First-principles data

Formula  Space group  Theory  Result
Cu2TlBr3  Cmcm  r2SCAN+rVV10  splitting of the top two valence bands 0.03 eV
CoSn3Te  P21  r2SCAN+rVV10  electric field gradient Vzz at Co -3.10 ×10²¹ V/m²; EFG asymmetry parameter η at the Co site 0.09; magnitude of the Co quadrupole coupling constant 31.5 MHz; highest-frequency Co NQR line 6.73 MHz; electric field gradient Vzz at Te -5.96 ×10²¹ V/m²; EFG asymmetry parameter η at the Te site 0.98
NaLi3N4O12  R32  r2SCAN meta-GGA  average Bader volume of Na 8.5 Å3; average Bader volume of Li 3.2 Å3; average Bader volume of N 5.4 Å3; average Bader volume of O 13.9 Å3
PaGa2BaBr8  P2/m  HSE06 hybrid DFT  calculated minimum direct band gap 3.23 eV
ZnPt12Hf3  P4/mmm  r2SCAN meta-GGA  formation enthalpy -0.98 eV/atom
Ru4V3Sc  P4/mmm  r2SCAN meta-GGA  single-crystal elastic constant C11 338 GPa; single-crystal elastic constant C12 187 GPa; single-crystal elastic constant C13 147 GPa; single-crystal elastic constant C33 290 GPa; single-crystal elastic constant C44 83.3 GPa; single-crystal elastic constant C66 120 GPa
C12H12BrPS  P-1  r2SCAN+rVV10  electric field gradient Vzz at Br 75.6 ×10²¹ V/m²; EFG asymmetry parameter η at the Br site 0.11; magnitude of the Br quadrupole coupling constant 564 MHz; highest-frequency Br NQR line 283 MHz
Pd8Si2Bi  C2/m  r2SCAN meta-GGA  Fermi-level density of states g(EF) in the presence of SOC 0.38 per eV per atom
C12H15ClN4O8  P-1  r2SCAN+rVV10  formation enthalpy -0.23 eV/atom
Y5Sb4  P6_3/mcm  r2SCAN+rVV10  DOS at EF 0.72 per eV per atom
Na5NbO5  C2/c  r2SCAN meta-GGA  formation enthalpy -2.15 eV/atom
InNaOSe  Pmc2_1  r2SCAN meta-GGA  closest In–O contact distance 2.05 angstrom; closest Na–O contact distance 2.39 angstrom; closest In–Se contact distance 2.58 angstrom
PtAuZn2  Pmmm  r2SCAN meta-GGA  formation enthalpy -0.41 eV/atom
Ga4Cu2Sr3  C2/m  r2SCAN meta-GGA  reflectivity at 450 nm 52 %; reflectivity at 550 nm 55 %; reflectivity at 633 nm 56 %; reflectivity at 650 nm 57 %
LaMnInSe3  P21/m  r2SCAN+rVV10  average electron effective mass 2.20 m_e
IrFe3  Immm  r2SCAN meta-GGA  bulk modulus K 213 GPa